At the DFT-LDA level, a (110) surface slab of FeLiCs2Cl6 (thickness ≈ 14 Å) (remark: not the ground state) shows an ionization energy of 6.12 eV.

At the DFT (PBEsol) level, the (11-20) surface of CdAlSbS (R3m) (4.3 Å film) shows an ionization energy of 5.58 eV.

At the HSE06+D3 level, a nanosheet of PdP2S6 (C2) (3-layer slab) shows an ionization energy of 6.74 eV.

According to TASK, B5SbAs4(11-20) (R3m) (film 6.9 angstroms in thickness) has an ionization energy of 5.13 eV.

At the HSE06 hybrid DFT level, a nanosheet of Au2SnF8 shows an ionization energy of 10.36 eV.

At the r2SCAN meta-GGA level, PdAs2O6(11-20) (P-31m) (film 7.3 angstroms in thickness) shows an ionization energy of 6.79 eV.

According to r2SCAN meta-GGA, CaHOAt(010) (C2/m) (film 6.2 angstroms in thickness) has an ionization energy of 5.71 eV.

According to vdW-DF-cx, Pb2RuSrO6(001) (P21/c) (film 4.1 angstroms in thickness) has an ionization energy of 4.01 eV.

At the HSE06+D3(BJ) level, a sheet of Hf2Ti2SnS10 (C2/m) (1 layer) shows an ionization energy of 6.91 eV.

At the r2SCAN+D3(BJ) level, a sheet of BiSF (Pnma) (2 layers) shows an ionization energy of 6.29 eV.

At the DFT (PBEsol) level, MnNaRb2F6(100) (I4/mmm) (film 5.9 angstroms in thickness) shows an ionization energy of 4.62 eV.

According to vdW-DF2, Lu2Ge2O7(110) (C2/m) (film 10.7 angstroms in thickness) has an ionization energy of 7.01 eV.

At the DFT (PBEsol) level, the (100) surface of BaSrMgAs2 (Cmc21) (4.5 Å film) shows an ionization energy of 2.61 eV.

According to DFT-LDA, TiNa2TeO6(11-20) (R-3) (film 10.8 angstroms in thickness) has an ionization energy of 6.92 eV.

At the PBEsol+D3 level, CaRbCl3(11-20) (R3c) (film 7.5 angstroms in thickness) shows an ionization energy of 6.63 eV.

At the EV93 level, a nanosheet of RhTeBr (P21/m) (1 monolayer) shows an ionization energy of 5.46 eV.

According to N12, GaRbSbH(11-20) (P3m1) (film 6.5 angstroms in thickness) has an ionization energy of 3.40 eV.

According to SCAN+rVV10, GaAgO2(100) (Pna21) (film 5.5 angstroms in thickness) has an ionization energy of 5.92 eV.

At the HSE06 hybrid DFT level, Rb3HCl2(10-10) (P-3m1) (film 11.7 angstroms in thickness) shows an ionization energy of 4.18 eV.

According to HSE06 hybrid DFT, a neutral sulfur-on-selenium antisite defect in a sheet of Hf3S3Se2Te (36-atom supercell) (remark: doubtful) has an ionization energy of 6.08 eV.

According to r2SCAN meta-GGA, HgCd2SSe2(100) (I-4m2) (film 6.4 angstroms in thickness) has an ionization energy of 5.73 eV.

According to r2SCAN meta-GGA, PdLaP(11-20) (P63/mmc) (film 4.2 angstroms in thickness) has an ionization energy of 3.67 eV.

According to r2SCAN+D3(BJ), a nanosheet of In2SeS (P63mc) (2-layer slab) has an ionization energy of 6.04 eV.

According to mBEEF, BiAlS2(11-20) (R-3m) (film 10.5 angstroms in thickness) has an ionization energy of 5.18 eV.